Computed values

## borophosphosilicate glass with three B and two P to 14 Si (modelled as Si28B6P4O75), reaction B-O + NH3 → B-NH2 + H-O of one molecule with one B-O bond, at one 1.38 Å bond picked for a low transition state, with the attacked B bonded to 3 O, and the leaving O to 1 B and 1 P at an angle of 140° to the bond
r2SCAN+rVV10 results
remark: the glass is a bond-switching model; other bonds change too
zero-point energy (ZPE) contribution to the transition state energy, referenced to the isolated molecule and the empty glass: 0.14 eV
zero-point vibrational energy correction to the reaction energy (isolated molecule and bare glass as reactants): 0.10 eV

## hydroxylated monoclinic ZrO2(-111) with 4.5 bridging OH/nm², reaction O-Zr(C5H5)(NMe2)2* + O3 → O-Zr(NMe2)2(C5H5O3)* (oxidant's insertion; following O-H* + ZrCp(NMe2)3 → O-Zr(C5H5)(NMe2)2* + HNMe2; the grafted Zr is bonded to two O of the surface), slab model with a 1.33 nm² lateral cell
r2SCAN+rVV10 results
zero-point vibrational contribution to the energy of the activated complex, relative to the separated reactants: 0.04 eV
ΔZPE of reaction (separated reactants → product): 0.12 eV

## silicon-rich hydrogenated amorphous silicon nitride (SiN:H) with 13% H (modelled as Si52N56H16), reaction Si-N + H2O → Si-OH + H-N of one molecule with one Si-N bond, at one 1.75 Å bond picked for a low transition state, with the attacked Si bonded to 3 N and 1 Si, and the leaving N to 1 H and 2 Si at angles of 109° and 123° to the bond
r2SCAN+rVV10 results
remark: the glass is a bond-switching model; the attacked bond doesn't fully break
zero-point energy (ZPE) contribution to the transition state energy, referenced to the isolated molecule and the empty glass: 0.01 eV
zero-point vibrational energy correction to the reaction energy (isolated molecule and bare glass as reactants): 0.15 eV

## amorphous SiO2 surface with 1.4 free OH/nm², etch step (*O)2SiF2 + HF(g) + HF(g) → (*O)SiF3 + *OH + HF(g) (HF breaking the Si-O back bond, with a second HF as the proton's relay; once the site has reacted with 1 HF), at the Si atom initially bonded to two F (1.58, 1.58 Å) and two O (1.59, 1.60 Å), 1.60 Å bond cleaved, 1.45 nm² surface cell
r2SCAN+rVV10 results
remark: one patch of a glass that a learned potential made; one site of one small amorphous model; the surface is metastable, as it has a lower form
zero-point energy difference, transition state minus isolated reactants: 0.07 eV
vibrational zero-point energy of the separated products relative to that of the separated reactants: 0.08 eV